crystal, symmetry, method, remark, result
F6 Hf1 In1 Na1, P-31c, HSE06, -, calculated energy gap 5.30 eV
ordered CoIn0.2Ga0.8, P4/mmm, r²SCAN, -, G-modulus 88.4 GPa; Young's modulus 224 GPa; lateral contraction ratio ν 0.26; mass density 9.23 g/cc; bulk modulus under hydrostatic loading 158 GPa; universal anisotropy index A^U 0.27
MgSn2O3, Pnma, r²SCAN shifted to the HSE06 gap, -, calculated blueshift of the absorption onset from the bandgap 0.41 eV; photon energy hν at the 10 per micron onset of direct absorption 2.61 eV; theoretical maximum power conversion efficiency of a 0.5 μm thick solar cell from direct absorption 16.5 %
Li3 Np1 S6 Sc2, C2/m, HSE06, -, calculated minimum direct energy gap 1.57 eV
Sc4 Se8 Y3, C2/m, r²SCAN, -, plasma frequency 3.89 eV; Fermi-surface rms average of vF 5.39 ×10⁵ m/s; product of resistivity and mean free path 18.9 ×10⁻¹⁶ Ω m²; lowest Drude plasma frequency 3.83 eV; maximum plasma frequency 3.94 eV; figure of merit ρλ along the optimal transport axis 18.4 ×10⁻¹⁶ Ω m²
Cd2 F5 Rb1, Immm, r²SCAN, -, minimum Cd–F interatomic distance 2.19 Å; minimum Rb–F interatomic distance 2.86 Å
Ba1 Co1 Sb2, Cmcm, r²SCAN, "With all its spins parallel, the crystal lies 38 meV per spin above this order in r2SCAN+rVV10, which is far less than in the model. So its spins don't follow the model, and none of these values can be relied on", paramagnetic Curie temperature θp -341 K
MgAlSi, Pnma, r²SCAN, -, "L* 79; a* 2; CIE 1976 b* coordinate -9; CIE 1976 a,b chroma 9"
Li3 N4 Na1 O12, R32, r²SCAN, -, magnitude of CQ(Li) 0.018 MHz; position of the highest-frequency peak in the lithium NQR spectrum 0.010 MHz
C4H3N3O4Zn, Pca2_1, r²SCAN+rVV10, -, effective mass of holes in the b direction 3.0 m_e; c-axis hole effective mass 8.2 m_e; effective mass of holes in the a direction 38 m_e
ordered Mg0.75Zn0.25Se, P-43m, r²SCAN+rVV10, -, bulk modulus B 54 GPa
Rb2CoMnSe4, Fddd, HSE06, -, calculated energy gap 0.26 eV
Al1 Nb1 O4, C2/m, r²SCAN shifted to the HSE06 gap, -, "b-axis refractive index at 589 nm 1.96; n (λ = 589 nm, E at 4° to a) 2.04; refractive index (589 nm, nearly ⊥ ab plane) 2.07"
As3 Ba2 Ta1, Cmcm, r²SCAN+rVV10, -, unscreened Drude plasma frequency ħω_p 2.03 eV; minimum unscreened plasma energy over polarizations 1.09 eV; lowest plasmon energy 11.47 eV; total solar absorptance of an opaque surface 64 %; daylight transmission at 10 nm thickness 40 %; hyperbolic spectral bandwidth Δ(ħω) 0.47 eV
C20H12N2O2, P-1, r²SCAN+rVV10, -, band gap pressure coefficient -105 meV/GPa; calculated bandgap volume deformation potential αV 1.36 eV; calculated hydrostatic deformation potential of the lowest direct gap (dE/d ln V) 1.20 eV; bulk modulus under hydrostatic loading 13.0 GPa
Br8 K3 Pb1 Tl3, R-3m, r²SCAN+rVV10, -, mean atomic volume 37.6 A^3/atom